Formula & Symmetry & Theory & Result \\
\hline
iodine(I) bromide (IBr) & Cmcm & r2SCAN+rVV10 & number of electrons in occupied 5p states per I atom 4.8; occupied I 5p band center relative to the valence band maximum -1.63 eV; number of electrons in occupied 4p states per Br atom 5.1; occupied Br 4p band center relative to the valence band maximum -2.61 eV \\
Rb6Au2ICl3 & C2/m & r2SCAN+rVV10 & number of electrons in occupied 4p states per Rb atom 6.0; occupied Rb 4p band center relative to the valence band maximum -9.87 eV; number of electrons in occupied 5d states per Au atom 10; occupied Au 5d band center relative to the valence band maximum -1.09 eV; number of electrons in occupied 5p states per I atom 5.7; occupied I 5p band center relative to the valence band maximum -1.04 eV \\
WScAcO6 & P-31c & r2SCAN & number of electrons in occupied 5d states per W atom 3.0; occupied W 5d band center relative to the valence band maximum -4.03 eV; number of electrons in occupied 2p states per O atom 4.9; occupied O 2p band center relative to the valence band maximum -1.95 eV \\
AuPdMo & I4mm & r2SCAN & number of electrons in occupied 4d states per Mo atom 5.2; EF-referenced center of mass of the occupied Mo 4d partial DOS -2.62 eV; number of electrons in occupied 4d states per Pd atom 9.2; EF-referenced center of mass of the occupied Pd 4d partial DOS -3.38 eV; number of electrons in occupied 5d states per Au atom 9.6; EF-referenced center of mass of the occupied Au 5d partial DOS -5.02 eV \\
VMn2Se3 & P2_1/m & r2SCAN+rVV10 & number of electrons in occupied 3d states per Mn atom 5.4; EF-referenced center of mass of the occupied Mn 3d partial DOS -3.00 eV; number of electrons in occupied 3d states per V atom 3.8; EF-referenced center of mass of the occupied V 3d partial DOS -1.55 eV; number of electrons in occupied 4p states per Se atom 4.8; EF-referenced center of mass of the occupied Se 4p partial DOS -3.28 eV \\
AlNiZr2 & P-1 & r2SCAN & number of electrons in occupied 4d states per Zr atom 3.1; EF-referenced center of mass of the occupied Zr 4d partial DOS -1.81 eV; number of electrons in occupied 3d states per Ni atom 8.8; EF-referenced center of mass of the occupied Ni 3d partial DOS -2.45 eV; number of electrons in occupied 3p states per Al atom 2.4; EF-referenced center of mass of the occupied Al 3p partial DOS -2.53 eV \\
zinc telluride (ZnTe) & Cmcm & r2SCAN+rVV10 & number of electrons in occupied 3d states per Zn atom 10; EF-referenced center of mass of the occupied Zn 3d partial DOS -7.42 eV; number of electrons in occupied 5s states per Te atom 1.9; EF-referenced center of mass of the occupied Te 5s partial DOS -11.45 eV; number of electrons in occupied 5p states per Te atom 4.9; EF-referenced center of mass of the occupied Te 5p partial DOS -2.90 eV \\
SnAl4Au3Ca2 & P-4m2 & r2SCAN & number of electrons in occupied 5d states per Au atom 9.6; EF-referenced center of mass of the occupied Au 5d partial DOS -5.52 eV; number of electrons in occupied 3p states per Al atom 2.5; EF-referenced center of mass of the occupied Al 3p partial DOS -3.21 eV; number of electrons in occupied 5s states per Sn atom 1.3; EF-referenced center of mass of the occupied Sn 5s partial DOS -7.98 eV \\
PdIr2Sc4 & R-3m & r2SCAN & number of electrons in occupied 3d states per Sc atom 1.8; EF-referenced center of mass of the occupied Sc 3d partial DOS -2.31 eV; number of electrons in occupied 5d states per Ir atom 8.2; EF-referenced center of mass of the occupied Ir 5d partial DOS -2.83 eV; number of electrons in occupied 4d states per Pd atom 9.3; EF-referenced center of mass of the occupied Pd 4d partial DOS -3.74 eV \\
NbAuCs2S4 & Fddd & r2SCAN+rVV10 & number of electrons in occupied 5p states per Cs atom 6.0; occupied Cs 5p band center relative to the valence band maximum -8.27 eV; number of electrons in occupied 5d states per Au atom 9.5; occupied Au 5d band center relative to the valence band maximum -3.78 eV; number of electrons in occupied 4d states per Nb atom 4.0; number of electrons in occupied 3p states per S atom 4.7 \\
CsLaC2O6 & C2/c & r2SCAN & number of electrons in occupied 5p states per Cs atom 6.0; occupied Cs 5p band center relative to the valence band maximum -6.13 eV; number of electrons in occupied 5d states per La atom 1.1; occupied La 5d band center relative to the valence band maximum -3.78 eV; number of electrons in occupied 4f states per La atom 0.2; occupied La 4f band center relative to the valence band maximum -2.20 eV \\
CeNi2Sn2 & P4/nmm & r2SCAN & number of electrons in occupied 5d states per Ce atom 2.3; EF-referenced center of mass of the occupied Ce 5d partial DOS -2.40 eV; number of electrons in occupied 4f states per Ce atom 1.1; EF-referenced center of mass of the occupied Ce 4f partial DOS -0.44 eV; number of electrons in occupied 3d states per Ni atom 8.9; EF-referenced center of mass of the occupied Ni 3d partial DOS -1.78 eV \\
VMoRhPt & Pmmm & r2SCAN & number of electrons in occupied 5d states per Pt atom 8.8; EF-referenced center of mass of the occupied Pt 5d partial DOS -4.44 eV \\
Ca5Sb2As2 & Cmce & r2SCAN+rVV10 & number of electrons in occupied 4p states per As atom 5.0; occupied As 4p band center relative to the valence band maximum -1.42 eV \\
AlPtO2 & R-3m & r2SCAN & number of electrons in occupied 5d states per Pt atom 8.7; EF-referenced center of mass of the occupied Pt 5d partial DOS -3.24 eV; number of electrons in occupied 3p states per Al atom 0.7; EF-referenced center of mass of the occupied Al 3p partial DOS -7.18 eV; number of electrons in occupied 2p states per O atom 5.1; EF-referenced center of mass of the occupied O 2p partial DOS -6.34 eV \\
Ga3Co4Ge & R3 & r2SCAN & number of electrons in occupied 4s states per Ge atom 1.3; EF-referenced center of mass of the occupied Ge 4s partial DOS -9.15 eV; number of electrons in occupied 4p states per Ge atom 2.9; EF-referenced center of mass of the occupied Ge 4p partial DOS -4.34 eV \\